| crystal | symmetry | method | result | experiment |
|---|---|---|---|---|
| pyrochlore La2Hf2O7 | Fd-3m | r2SCAN+rVV10 | fully quasi-harmonic mean linear thermal expansivity at T = 300 K computed with r2SCAN 8.6 ×10⁻⁶ K⁻¹; degree of cancellation of the positive thermal expansivity contribution by negative-γ phonon modes at T = 300 K (r2SCAN meta-GGA) 0.00 % | linear thermal expansion coefficient 8.76 10⁻⁶/K |
| tetragonal CaRuRhSi2 | I-4m2, tetragonal | r²SCAN | fully quasi-harmonic mean linear thermal expansivity at T = 300 K computed with r2SCAN 8.7 ×10⁻⁶ K⁻¹; lowest linear thermal expansion coefficient in any direction at 300 K (r2SCAN) 6.2 ×10⁻⁶ K⁻¹; maximum directional CTE α_max (r2SCAN, 300 K) 12.3 ×10⁻⁶ K⁻¹ | - |
| chalcopyrite zinc silicon arsenide | - | r²SCAN | fully quasi-harmonic mean linear thermal expansivity at T = 300 K computed with r2SCAN 6.7 ×10⁻⁶ K⁻¹; degree of cancellation of the positive thermal expansivity contribution by negative-γ phonon modes at T = 300 K (r2SCAN meta-GGA) 3 % | - |
| Dy5SnSe4 | I4/m | r2SCAN+rVV10 | fully quasi-harmonic mean linear thermal expansivity at T = 300 K computed with r2SCAN 12.0 ×10⁻⁶ K⁻¹; degree of cancellation of the positive thermal expansivity contribution by negative-γ phonon modes at T = 300 K (r2SCAN meta-GGA) 0.00 %; Eα² at 300 K (Young's modulus E, mean linear CTE α from dispersion-corrected r2SCAN) 14.5 J/(m³ K²) | - |